Simulation summary

tetragonal BaScPt (space group #129) by r2SCAN+rVV10 → net magnetization 0.00 μB/atom